Simulation summary

ordered Mg0.5Cd0.5Te (P-4m2, No. 115) | r2SCANh | net magnetic moment 0.00 μB/atom
UMoC2 (Pnma) | PBEsol | net magnetic moment 0.00 μB/atom
orthorhombic lanthanum chromite | HSE06 | net magnetic moment 0.00 μB/atom
MgPd14Sb (P4/mmm, No. 123) | r²SCAN | net magnetic moment 0.00 μB/atom
TlTiWO5F (Ima2, No. 46) | HSEsol | net magnetic moment 0.00 μB/atom
Zr2Co (I4/mcm, No. 140) | r²SCAN | net magnetic moment 0.00 μB/atom
Fe2VSe3 (P21/m, No. 11) | r2SCAN+rVV10 | net magnetic moment 0.00 μB/atom
Cs2NaGaP2 (Ibam, No. 72) | r²SCAN | net magnetic moment 0.00 μB/atom